At the LDA on r2SCAN+rVV10 geometries level, a slab model of the tetragonal HfO<sub>2</sub> (101) surface (P42/nmc, free-standing, 6 cation layers) (indexed on a 3.6 × 3.6 × 5.2 Å cell, bare, doped with 1 Zr for Hf per 45 Å² cell, dopants in the second cation layer) (remark: the same calculation in r2SCAN+rVV10 missed its lab check; the doped film is only metastable; the doped film is only metastable with the dopants in the middle) shows a segregation energy from the film's middle (negative if favorable) of 0.008 eV per Zr.